[transition-state theory on r2SCAN+rVV10] OH-terminated amorphous SiO2 (4.1 OH nm⁻²), reaction O-H* + ZrCl4 → O-ZrCl3* + HCl at a full inhibitor layer of (dimethylamino)trimethylsilane (bound by SiMe3(NMe2) + H* → SiC3H9* + C2H7N; 2.8 per nm²), in-plane cell area 1.45 nm², pressure of the gas 10 Pa (remark: not checked against measurements; one patch of a glass that a learned potential made; the slab has a lower form; with estimated vibrations): Arrhenius activation energy of the reaction from the adsorbed state (250 °C) = 1.07 eV, log10 of the prefactor of the reaction from the adsorbed state in s⁻¹ (250 °C) = 11.1, log10 of the rate constant of the reaction from the adsorbed state in s⁻¹ (250 °C) = 0.8, log10 of the reverse rate constant in s⁻¹ (250 °C) = 10.7, log10 of the reaction probability per collision (250 °C) = -11.2